First-principles data

According to r²SCAN+SOC, a hexagonal Mg3Sc3Pd2Au(10-10) slab (P-62m, No. 189) (t_film = 12.4 Å) has a work function φ of 3.50 eV.